## gaseous Hf(OMe), name: methoxohafnium
ωB97M-V without VV10//ωB97X-D3(BJ) results
remark: not checked against measurements
mean static electronic polarizability: 16.2 Å³

## gaseous MoOCl(OiPr)⁻, anion of: chloro(isopropoxo)oxomolybdenum
ωB97M-V//ωB97X-D3(BJ) results
ground-state spin multiplicity: 2

## [Si(OH)3(H2O)2]+ in water, trig. bipyramidal, 2S + 1 = 1
B3LYP-D4/C-PCM with no outer waters results
highest harmonic wavenumber: 3820 cm-1

## Ti5Si3 (pentatitanium trisilicide) in P6_3/mcm, No. 193, Al interstitial migration
r²SCAN results
magnetic moment of Al (at the transition state): 0.0 μB
relaxation volume (at the transition state): 18.0 Å³
shortest Al-Ti distance (at the transition state): 2.33 Å
shortest Al-Si distance (at the transition state): 2.83 Å

## gas-phase dissociative electron attachment e⁻ + AlH(NEtMe2) → Al(NEtMe2) + H⁻
ωB97M-V//ωB97X-D3(BJ) results
remark: not checked against measurements
thermochemical threshold energy at 0 K: 2.46 eV

## monoclinic zirconium(IV) oxide in P2_1/c, No. 14, Pb-for-Zr substitution (PbZr), charge 0, atom: O with 1 Pb at 2.17 Å and 3 Zr at 2.18 to 2.27 Å, 2.2 Å from the defect
HSE06 ΔSCF on r2SCAN geometries results
remark: such values missed their lab check
core-level O 1s binding-energy shift (relative to the same site in the perfect crystal): 0.06 eV
core-level O 1s binding-energy shift (relative to the mean over O's sites in the perfect crystal): 0.31 eV

## (0001)-oriented α-Al2O3 with its surface hydroxylated to 15.3 bridging OH per nm², C atom (in CH3; bonded to 3 H, and to O of the surface) of reacted CH2 (turned into CH3 (with H from the slab, on O)), areal coverage of 0.73 per square nanometer
r2SCAN ΔSCF on r2SCAN+rVV10 geometries results
remark: not checked against measurements; other products may be lower
core-level C 1s binding-energy shift (relative to C bonded to 4 H in gaseous CH4): -0.54 eV
initial-state part of the C 1s shift (relative to C bonded to 4 H in gaseous CH4): 0.96 eV
final-state (screening) part of the C 1s shift (relative to C bonded to 4 H in gaseous CH4): -1.50 eV

## Nb4AlC3 MAX phase, after r2SCAN structural relaxation
LAK + Boltzmann transport with a constant mean free path results
remark: not checked against measurements
transverse orbital magnetoresistance Δρ/ρ (averaged over three axes, with field times mean free path at 100 T nm): 1.7 %
transverse orbital magnetoresistance Δρ/ρ (averaged over three axes, with field times mean free path at 1000 T nm): 45 %
longitudinal orbital magnetoresistance Δρ/ρ (averaged over three axes, with field times mean free path at 100 T nm): 0.81 %
longitudinal orbital magnetoresistance Δρ/ρ (averaged over three axes, with field times mean free path at 1000 T nm): 11 %

## amorphous InGaZnO_x (In/Ga/Zn molar ratio 1/3/2), Ga atom (bonded to 6 O at 1.99 to 2.20 Å), defect-free, melt-quenched sample 5
HSE06 on r2SCAN geometries results
remark: such values missed their lab check; a learned potential made the glass
quadrupole coupling C_Q of ⁷¹Ga: 9.7 MHz

## initially bare β-Si3N4(10-10), after replacing 4.5 N per nm² by 3 F each, reaction N(surface) + 3/2 F2(g) → 3 F(surface) + 1/2 N2(g), 1.32 nm² cell
RPBE//r2SCAN+rVV10 results
remark: not checked against measurements; a rebuilt layer, which a real surface needn't reach
mean reaction energy (from zero up to this coverage): -12.68 eV

## argutite (germanium(IV) oxide), vacancy-assisted diffusion of substitutional N on O sites, path: the lowest for long-range travel, charge +1
HSE06 results
remark: a rival form or path lies close; not checked against measurements
migration volume (positive if pressure raises the barrier): 0.1 Å³
slope of the migration barrier with tensile biaxial strain in the (001) plane: 41 meV/%
slope of the migration barrier with tensile strain under uniaxial stress along [100] (minimum over orientations): -43 meV/%
slope of the migration barrier with tensile strain under uniaxial stress along [100] (maximum over orientations): 66 meV/%

## diffusion of Ru atoms in bulk Ru
PBEsol results
remark: the same calculation in r2SCAN missed its lab check
migration barrier of the Ru vacancy: 2.45 eV
migration barrier of the Ru self-interstitial: 0.00 eV

## amorphous SiO2 with 4.1 OH per nm², etch step (*O)2SiF2 + HCOOH(g) → (*O)SiF2(OCHO) + *OH (HCOOH breaking the Si-O back bond; once the site has reacted with 1 HF), at the Si that starts bonded to F at 1.57, F at 1.58, O at 1.60 and O at 1.61 Å, whose 1.61 Å bond breaks, 1.45 nm² cell
rev-vdW-DF2//r2SCAN+rVV10 results
remark: r2SCAN+rVV10 missed its lab check on barriers; one patch of a glass that a learned potential made; one site of one small amorphous model; the surface is metastable, as it has a lower form
activation barrier (from the adsorbed state): 0.89 eV
transition-state energy (relative to the separated reactants): 0.23 eV
reverse barrier: 0.09 eV

## Mg3Hg in R32, No. 155, after r2SCAN structural relaxation
LAK results
product ρλ of resistivity and mean free path (constant mean free path, along a): 17.0 ×10⁻¹⁶ Ω m²
product ρλ of resistivity and mean free path (constant mean free path, along c): 18.8 ×10⁻¹⁶ Ω m²
product ρλ of resistivity and mean free path (constant mean free path, from the conductivity's mean over directions): 17.6 ×10⁻¹⁶ Ω m²

## rhombohedral lanthanum aluminium oxide, Al-site vacancy (VAl), ground-state structure at each charge state q
r²SCAN results
remark: rough, as the host's stress is far from linear; not checked against measurements
lowest principal value of the elastic dipole (positive if it expands the crystal) (charge -3, Fermi level at the valence band top): 11.2 eV
middle principal value of the elastic dipole (positive if it expands the crystal) (charge -3, Fermi level at the valence band top): 11.2 eV
highest principal value of the elastic dipole (positive if it expands the crystal) (charge -3, Fermi level at the valence band top): 12.5 eV

## clean W(110) surface, reaction HfCp(NMe2)3 → Hf(C5H5)(NMe2)2* + NMe2* (HfCp(NMe2)3 = (cyclopentadienyl)tris(dimethylamido)hafnium) at a full inhibitor layer of bis(dimethylamino)dimethylsilane (bound by SiMe2(NMe2)2 → SiC4H12N* + C2H6N*; 1.3 per nm²), 1.48 nm² periodic slab model
optB88-vdW//r2SCAN+rVV10 results
remark: not checked against measurements; the inhibitors move aside, over an unknown barrier
reaction energy (from the separated reactants to the adsorbed products): 1.11 eV

## 4H-SiC in P63mc, Nb on Si's site, on the quasi-cubic site of Si, net spin 0 μB at charge +1 and 1 μB at charge 0
HISS results
remark: from an extrapolated curve; such barriers missed their lab check, and real ones can be far lower
classical capture barrier from the configuration-coordinate curves (electron capture at charge +1): 0.75 eV

## HfF2(OH) → HfF(OH) + F (gas phase)
CCSD(T)//ωB97X-D3(BJ) results
remark: not checked against measurements
bond dissociation energy at 0 K: 6.53 eV

## wurtzite GaN with Zn on 16.7% of the cation sites and Ta on 8.33% of the cation sites, stress-free, one quasi-random Ga36Zn8Ta4N48 cell, uniform polarization reversal through the layered hexagonal structure
r2SCAN+rVV10 results
remark: not checked against measurements
switching barrier: 372.1 meV per formula unit
energy of the reversed state relative to the start, with the dopants left in place: 1.5 meV per formula unit
spontaneous polarization (half the charge switched along c): 131.4 μC/cm²

## otherwise H-saturated Si(110) surface, band of the Si-H stretch of SiH bonded to three Si (one mode per cell) at the reacting site before the step SbH3(g) → SbH2* + H* (at two bonded surface atoms (bare Si and bare Si)), slab model with a cell area of 1.3 nm²
PBEsol results
mean length of the stretching bonds: 1.507 Å

## cubic diamond (carbon), Mn at an interstitial site (Mn_i), defect charge of +1
HSE06 results
remark: from a small supercell, whose images affect the defect strongly
distance from Mn to C (the nearest C): 1.74 Å
stretching force constant between Mn and C (the nearest C): 20.7 eV/Å²
distance from Mn to C (the 2nd to 4th nearest C): 1.74 Å
stretching force constant between Mn and C (the 2nd to 4th nearest C): 25.5 eV/Å²
distance from Mn to C (the 5th to 7th nearest C): 1.89 Å
stretching force constant between Mn and C (the 5th to 7th nearest C): 16.9 eV/Å²

## reaction Ti(C6H6)2(g) + Si2Cl6(g) + 3 H2(g) → TiSi2(s) + 2 C6H6(g) + 6 HCl(g)
r2SCAN+rVV10//rev-vdW-DF2 results
remark: this method missed its lab check, putting depositions too far uphill
electronic reaction energy: 3.11 eV
reaction free energy with each gas at 1 bar (200 °C): 1.02 eV
reaction free energy with each gas at 1 bar (300 °C): 0.58 eV
reaction free energy with each gas at 1 bar (400 °C): 0.16 eV

## decomposition of chemisorbed or physisorbed NHCHCHNH to surface-bound NHCHCHN and H on Al/Ni-terminated NiAl(110)
harmonic transition-state theory on optB88-vdW//rev-vdW-DF2 results
remark: the same calculation in rev-vdW-DF2 missed its lab check on barriers
log10 of the forward rate constant in s⁻¹ (200 °C): 5.6
log10 of the forward rate constant in s⁻¹ (300 °C): 7.1
log10 of the forward rate constant in s⁻¹ (400 °C): 8.2
log10 of the backward rate constant in s⁻¹ (300 °C, per site at unit coverages): 1.9
log10 of the reaction probability per collision from the gas (300 °C): 0.0

## amorphous InGaZnO4, Zn atom (bonded to 5 O; 3.88 Å from the defect) at interstitial H (charge -1; as H on metal; nearest metals Zn at 1.6 Å, Zn at 1.8 Å, In at 2.7 Å, In at 2.7 Å and Zn at 3.2 Å)
HSE06 on r2SCAN geometries results
remark: such values missed their lab check; a learned potential made the glass; usually not the lowest form at this charge; includes a lasting rearrangement of the glass
quadrupole coupling C_Q of ⁶⁷Zn: 22.0 MHz